## monoclinic ZrO2 (P21/c, #14), substitutional S on the O site (S_O), charge +1, spin 1/2, on the O site with 3 Zr at a mean 2.09 Å, about C1 symmetry, nucleus: Zr with 6 O at 2.07 to 2.20 Å and 1 S at 2.47 Å, 2.47 Å from the atom with the most spin
DD-PBE0 on HSE06 geometries results
remark: this charge is never the stable one
CQ(⁹¹Zr): 26.6 MHz
Voronoi spin population of the atom: -0.001 electrons

## HfZrO4 (Pc), Ga on Hf's site next to W on Hf's site, polar orthorhombic phase, Hf and Zr in alternate (001) planes, charge -1, spin 1, about C1 symmetry, nucleus: Zr with 7 O at 2.02 to 2.31 Å, 3.41 Å from the atom with the most spin
PBEsol on HSE06 geometries results
remark: not checked against measurements
CQ(⁹¹Zr): -25.9 MHz